DFT results

compound; space group; case; method; remark; result
amorphous InGaZnO4 with a surface OH density of 6.9 nm⁻²; -; "Al atom (in C2H6Al; bonded to 2 C, and to 2 O of the surface) of the adsorbed product of the step O-H* + AlMe3 → O-AlMe2* + CH4, adsorption density 0.86 nm⁻²"; PBEsol ΔSCF on r²SCAN+rVV10 geometries; "its lab check passed, but had no case like this; one small patch, and a learned potential made the glass; the surface is metastable, as it has a lower form; its calibration, in a metal, may not carry over; the product may have lower forms"; Al 2p3/2 core-level binding energy (CLBE, from the surface's pre-adsorption vacuum level, aligned to one measured peak) 77.38 eV
NH3 + Si(OH)3(OAl(OH)2(H2O)) → Si(OH)4 + Al(OH)2(NH2)(H2O) (in water); -; un-ionized molecules at 1 M in pure water, without explicit solvation; r²SCAN-D4/SMD//B3LYP-D4; checked against only a few measurements; change in Gibbs energy on reaction at 25 °C -8.7 kJ mol⁻¹
α-cristobalite SiO2(101) with 4.9 single Si-OH groups per nm²; -; "reaction Hf-O-H* + LaCp3 → Hf-O-La(C5H5)2* + CpH (next cycle's ligand exchange; following O-H* + HfCl4 → O-HfCl3* + HCl and then O-HfCl3* + H2O → O-HfCl2(OH)* + HCl and then O-HfCl2(OH)* + H2O → O-HfCl(OH)2* + HCl and then O-HfCl(OH)2* + H2O → O-Hf(OH)3* + HCl; the grafted Hf is bonded to one O and one OH of the surface), A = 1.63 nm² per surface cell"; ωB97M-V//r²SCAN+rVV10; r2SCAN+rVV10 missed its lab check on barriers; "activation energy from the adsorbed state 0.99 eV; TS energy vs. separated reactants -0.62 eV; reverse reaction barrier relative to the adsorbed product state 0.76 eV; overall kinetic barrier for reaction and desorption (largest cumulative climb between any state and a later one) 1.36 eV"
unsupported (001) slab of rutile TiO2 (space group P42/mnm) containing 7 cation layers; -; zero adsorbate coverage; LDA on r²SCAN+rVV10 geometries; "not checked against measurements; these methods wrongly put other TiO2 phases below rutile"; total energy minus that of the bulk rutile (P42/mnm) phase 681.2 meV per cation
m-HfO2; -; nitrogen-for-oxygen substitution, 3-fold O site, q = -1, 1e20 cm⁻³ defects, no phonon-carrier scattering, relaxation time approximation at 300 K; PBEsol (partly with r²SCAN force constants) + T-matrix and Boltzmann transport; "the same calculation in r2SCAN missed its lab check on dopants that give free carriers; the defect's scattering is probably a little low; the host's anharmonic force constants fit less well than usual"; "phonon frequency f_50 at 50% of the accumulated κ_ph 2.3 THz; phonon mean-free-path threshold below which 50% of heat conduction occurs 43 nm"
gaseous Si(CF3)⁻; -; triplet, anion of: (trifluoromethyl)silicon; ωB97X-D3(BJ); -; "Hirshfeld atomic charge of Si -0.54 e; Hirshfeld charge of the trifluoromethyl group -0.46 e; Hirshfeld atomic spin population of silicon 1.77; Hirshfeld spin on the CF3 fragment 0.23"
SiH3F on Si-terminated hexagonal MoSi2(10-11); -; -; rev-vdW-DF2; this method missed its lab check on binding energies; "adsorption Gibbs free energy ΔG_ads(T, p) at T = 200 °C and p = 10 Pa, harmonic approximation 0.78 eV; adsorption Gibbs free energy ΔG_ads(T, p) at T = 300 °C and p = 10 Pa, harmonic approximation 0.98 eV; adsorption Gibbs free energy ΔG_ads(T, p) at T = 400 °C and p = 10 Pa, harmonic approximation 1.18 eV"
the gas-phase dissociative ionization e⁻ + SnCl3(OCH2CF3) → SnCl3 + OCH2CF3⁺ (rearranged) + 2 e⁻; -; -; r²SCAN-D4//ωB97X-D3(BJ); not checked against measurements; 0 K thermochemical threshold energy 10.85 eV
F-43m SiGe containing 2.2×10²⁰ cm⁻³ of P_Ge defects (0.926% of Ge sites); -; atomically ordered alloy, neutral dopants on a regular lattice, r2SCAN cell of the dopant-free crystal; DFT-r2SCAN; the same calculation in HSE06 missed its lab check; change in the electron optical mass on including SOC (rigid bands of the undoped host filled with as many electrons) -1 %
AlTiN2; I4_1/amd; tin-for-aluminum substitution, ordered alloy; RPBE on r²SCAN geometries; not checked against measurements; E_sol(Sn), μ_Sn = E_bulk(Sn), μ_Al = E_bulk(Al) 5.35 eV
one Ru adatom on Si(111):Cl (one Cl on each surface Si); -; -; r²SCAN+rVV10; "the adatom is metastable, as it's lower once it enters or rearranges the surface; it lies within the top layers, so is no ordinary adatom; may depend on the cell and k-mesh"; "nearest-neighbor Si distance at the lowest-energy site 2.32 angstrom; z_ad − z_top(clean) at the lowest-energy site -1.97 angstrom; Bader charge at the most stable site -0.85 e; magnitude of the Hirshfeld atomic spin population N↑ − N↓ of the adatom at the minimum-energy site 0.12 μB"
Zr2Si; I4/mcm; vacant silicon site; RPBE; "the same calculation in r2SCAN missed its lab check on diffusion in compounds; a lower path may exist"; "in-plane migration energy E_m (⊥ c) 5.27 eV; sum of defect formation energy and basal-plane migration barrier, stoichiometric crystal at 300 °C 7.57 eV"